A surface N atom (bonded to 4 Ga; 2.8 Å below the surface's top heavy atom; one of 12 alike) of GaN(0001) slab with three Cl adatoms per four first-layer Ga atoms was studied in PBEsol ΔSCF on r2SCAN+rVV10 geometries (remark: its lab check passed, but had no case like this; the slab has an unscreened polarization field; the slab's own field lowers the top's lines by roughly 0.2 eV against the substrate's), where its nitrogen 1s core-electron binding energy shift (ΔCEBE) from the same level in the substrate equals -0.05 eV. Within r2SCAN ΔSCF on r2SCAN+rVV10 geometries, an N atom (bonded to 2 C and Al) of intact adsorbed Al(NMe2)3 on Si(100)-p(2×2) (clean, buckled dimers) (coverage 0.85 per nm²) (remark: not checked against measurements) is found to have an E<sub>b</sub>(N 1s) − E<sub>b</sub>(1s of N bonded to 2 C and Al in gaseous Al(NMe2)3) of -0.08 eV, an initial-state part of the N 1s shift (relative to N bonded to 2 C and Al in gaseous Al(NMe2)3) of 1.17 eV and a final-state (screening) part of the N 1s shift (relative to N bonded to 2 C and Al in gaseous Al(NMe2)3) of -1.25 eV. An N atom (in CH5AlN; bonded to 2 H and Al; accepting an H bond from O) of the adsorbed product of the step O-AlMe2* + NH3 → O-AlMe(NH2)* + CH4 (earlier: AlMe3 monomer binds at O-H and loses Me as CH4) on α-cristobalite SiO<sub>2</sub>(101) surface with 4.9 single silanol groups per nm² (coverage 0.61 per nm²) was studied in r2SCAN ΔSCF on r2SCAN+rVV10 geometries (remark: not checked against measurements; the product may have lower forms), where its ΔE<sub>B</sub>(N 1s) relative to N bound to 3 H in NH<sub>3</sub>(g) equals -1.56 eV, its initial-state contribution to the N 1s core-level shift relative to N bonded to 3 H in gas-phase NH<sub>3</sub> equals 0.16 eV and its N 1s final-state shift (screening part only) vs. N bonded to 3 H in NH<sub>3</sub>(g) equals -1.72 eV. Within LAK ΔSCF on r2SCAN geometries, an N atom (bonded to 1 Al at 2.06 Å and 4 Ti at 2.08 to 2.16 Å; bonded to the added Al; in the electrode's outer plane) at Al on Ti's site (0.3 Å outside the electrode's outer plane) in a stack of amorphous HfO2 between TiN(001) electrodes (remark: atoms' shifts narrowly missed their lab check; one small model of the interface; the stack has a lower, rebuilt form) is found to have a N 1s BE shift vs. the same atom without the defect of -0.21 eV. Sb on Si's site in β-Si3N4 (space group P63/m) (charge -1, atom: N with 2 Si at 1.71 Å and 1 Sb at 2.06 Å, 1.9 Å from the defect) was studied in PBEsol ΔSCF on r2SCAN geometries (remark: such values missed their lab check), where its ΔE<sub>B</sub>(N 1s) relative to the same site in the perfect lattice equals -1.07 eV and its N 1s core-level binding energy shift relative to the average over N sites in the perfect crystal equals -0.97 eV. Within RPBE ΔSCF on r2SCAN+rVV10 geometries, an N atom (bonded to N, and to Ru of the surface) of intact adsorbed N2 on Ru(0001), with a quarter layer of O in hcp hollows (2×2) (coverage 0.99 per nm²) (remark: not checked against measurements) is found to have a N 1s XPS chemical shift referenced to N bonded to N in gas-phase N<sub>2</sub>, with the work function of the surface without adsorbate added of -4.57 eV. An N atom (bonded to 2 H and N) of intact adsorbed N2H4 on clean α-Al<sub>2</sub>O<sub>3</sub>(0001) surface (coverage 0.73 per nm²) was studied in r2SCAN ΔSCF on r2SCAN+rVV10 geometries (remark: not checked against measurements), where its N 1s binding energy minus that of N bonded to 2 H and N in gaseous N<sub>2</sub>H<sub>4</sub> equals -0.10 eV, its initial-state N 1s CLS vs. N with 2 H and one N as nearest neighbors in N<sub>2</sub>H<sub>4</sub> vapor equals 1.14 eV and its ΔBE_final-state(N 1s) vs. N bonded to 2 H and N in N<sub>2</sub>H<sub>4</sub>(g) equals -1.24 eV. Within HSE06 ΔSCF on r2SCAN+rVV10 geometries, an N atom (bonded to 2 C and Si, and to Hf of the surface) of intact adsorbed SiH(NMe2)3 on hydroxylated m-HfO<sub>2</sub>(-111) with terminal and bridging OH coverages of 2.3 and 2.3 nm⁻² (coverage 0.76 per nm²) (remark: not checked against measurements) is found to have a N 1s core-level shift relative to N bonded to 2 C and Si in gas-phase SiH(NMe2)3 of 0.37 eV.